* F on O's site in amorphous InGaZnO4: HSE06 (remark: a learned potential made the glass; not checked against measurements; some sites trap no further electrons; some of its traps are shallow in r2SCAN, and may ionise in a larger cell) σ[ε(+1/-1)], site-to-site 0.39 eV